gold(II) fluoride, two-dimensional (2D) nanosheet by rVV10 → average DOS within approximately ±0.4 eV of the Fermi level 0.475 states/eV per atom
HfNbTi₂O₈ (space group Pmmm), under biaxial strain of +2% in the (100) plane, other dimensions fixed by GGA-PBE (remark: doubtful) → average DOS within approximately ±0.4 eV of the Fermi level 0.324 states/eV per atom, spin polarisation near the Fermi level 23.49 %
InAu₃O₂ (space group Pmma) by PBEsol+D3(BJ) → average DOS within approximately ±0.4 eV of the Fermi level 0.217 states/eV per atom
HfZrTiN₃ (space group P3̄m1), 33% unlike-species pairs, P3̄m1 ordering by GGA-PBE → average DOS within approximately ±0.4 eV of the Fermi level 0.338 states/eV per atom
tellurium (space group Pm3̄m), relaxed from Pmma by PBE+D3(BJ) → average DOS within approximately ±0.4 eV of the Fermi level 0.576 states/eV per atom, structural energy difference relative to the Pm3̄m form -0.47 meV/atom
WSn3O8 (space group Pmmm) by r²SCAN (remark: doubtful) → average DOS within approximately ±0.4 eV of the Fermi level 0.316 states/eV per atom
barium ferroniobate (space group P4/mmm), 67% unlike-species pairs, P4/mmm ordering by RPBE → average DOS within approximately ±0.4 eV of the Fermi level 0.144 states/eV per atom, spin polarisation near the Fermi level -32.43 %, highest spin magnetic moment among all atomic sites 3.946 μB, energy relative to the P4/mmm ordering with 33% unlike pairs -3.092 meV/atom
Ga₄C (space group R3̄m), under biaxial strain of +1% in the (0001) plane, other dimensions fixed by r²SCAN → average DOS within approximately ±0.4 eV of the Fermi level 0.221 states/eV per atom, energy difference ΔE with respect to the unstrained lattice 1.748 meV/atom, average in-plane normal stress (+ tensile, − compressive) 1.417 GPa
ZrAl₅C₆ (space group C2/m), +1.5% shear, axes [010] and [001] by DFT-LDA → average DOS within approximately ±0.4 eV of the Fermi level 0.523 states/eV per atom
RbZrFeAs₂ (space group I4̄m2), treated as non-magnetic by r²SCAN → average DOS within approximately ±0.4 eV of the Fermi level 0.786 states/eV per atom
TaMo₃S₈ (space group Imm2), uniaxial [010] strain of -0.5% by GFN1-xTB (tight binding) → average DOS within approximately ±0.4 eV of the Fermi level 0.320 states/eV per atom
WPt₆Al₆ (space group Cm) by GGA-PBE → average DOS within approximately ±0.4 eV of the Fermi level 0.401 states/eV per atom
Al₂NAs (space group P3m1), lattice parameters set to Al₂NP values by r²SCAN → average DOS within approximately ±0.4 eV of the Fermi level 0.199 states/eV per atom
VSnTe₄ (space group P2/m) by rev-vdW-DF2 → average DOS within approximately ±0.4 eV of the Fermi level 0.676 states/eV per atom, highest spin magnetic moment among all atomic sites 0.985 μB
Al₄HfC₄ (space group P3̄m1) by GGA-PBE → average DOS within approximately ±0.4 eV of the Fermi level 0.110 states/eV per atom
Ru2CoNi2Si10 (space group R3m), at 12 GPa by GGA-PBEsol → average DOS within approximately ±0.4 eV of the Fermi level 0.306 states/eV per atom
FePt₃ (space group P4/mmm), pressure: 4.5 GPa by GGA-PBEsol → average DOS within approximately ±0.4 eV of the Fermi level 0.889 states/eV per atom, highest spin magnetic moment among all atomic sites 3.279 μB [expt.: FePt3 (phase not stated) at ambient pressure: ordered moment = 3.3 μB (for Fe)]
CoPd₃Cu₂Sn₆ (space group P3̄m1), uniaxial [0001] strain of -1% by GGA-PBE (remark: doubtful: the average over energy may be far from the value at the Fermi level itself, and can even change the other way) → average DOS within approximately ±0.4 eV of the Fermi level 0.501 states/eV per atom
Ag₆TeSe₅ (space group P3m1), uniaxial [0001] strain of +1.5% by GGA-PBEsol → average DOS within approximately ±0.4 eV of the Fermi level 0.336 states/eV per atom, energy difference ΔE with respect to the unstrained lattice 1.091 meV/atom, uniaxial normal stress (compression negative) 1.014 GPa
Th₂Sb₂SeS (space group P2₁/m), pressure: 3 GPa by r²SCAN → average DOS within approximately ±0.4 eV of the Fermi level 0.494 states/eV per atom
MnFeCoPd (space group P4mm) by RPBE → average DOS within approximately ±0.4 eV of the Fermi level 1.023 states/eV per atom, highest spin magnetic moment among all atomic sites 3.248 μB
W₂GeSiO₈ (space group Pmmm) by PW91 → average DOS within approximately ±0.4 eV of the Fermi level 0.325 states/eV per atom
HfNbV₂O₈ (space group P2/m) by revPBE (remark: doubtful: the average over energy may be far from the value at the Fermi level itself, and can even change the other way) → average DOS within approximately ±0.4 eV of the Fermi level 0.519 states/eV per atom
L10 PdAu (space group P4/mmm) by SCAN (remark: doubtful: the average over energy may be far from the value at the Fermi level itself, and can even change the other way) → average DOS within approximately ±0.4 eV of the Fermi level 0.682 states/eV per atom
Rh₅B₄ (space group P6₃/mmc) by WC → average DOS within approximately ±0.4 eV of the Fermi level 0.328 states/eV per atom
GaB₇N₇P (space group Imm2) by DFT-LDA → average DOS within approximately ±0.4 eV of the Fermi level 0.065 states/eV per atom
TaNbSeSTe2 (space group P3m1), at 4 GPa by r2SCAN+D3(BJ) → average DOS within approximately ±0.4 eV of the Fermi level 0.707 states/eV per atom
Ga₅AlN₄P₂ (space group P3m1), -3% (0001) biaxial strain by PBE+D4 → average DOS within approximately ±0.4 eV of the Fermi level 0.093 states/eV per atom
Fe₂PtPd (space group Pmm2), magnetic ordering: ferromagnetic by GGA-PBE → average DOS within approximately ±0.4 eV of the Fermi level 0.798 states/eV per atom, spin polarisation near the Fermi level -45.88 %, highest spin magnetic moment among all atomic sites 2.997 μB
TiMoN₂ (space group C2/m), +1.6% (100) biaxial strain by GGA-PBE → average DOS within approximately ±0.4 eV of the Fermi level 0.355 states/eV per atom
Ni₅Ge₃ (space group C2/c), uniaxial [001] strain of +2% by TPSS → average DOS within approximately ±0.4 eV of the Fermi level 0.536 states/eV per atom, energy difference ΔE with respect to the unstrained lattice 2.521 meV/atom, uniaxial normal stress (compression negative) 3.309 GPa
La₃FeAl₂O₉ (space group Cmmm), under biaxial strain of +4.5% in the (001) plane, other dimensions fixed by GGA-PBEsol → average DOS within approximately ±0.4 eV of the Fermi level 0.158 states/eV per atom, spin polarisation near the Fermi level -65.78 %, highest spin magnetic moment among all atomic sites 3.385 μB, average in-plane normal stress (+ tensile, − compressive) 13.22 GPa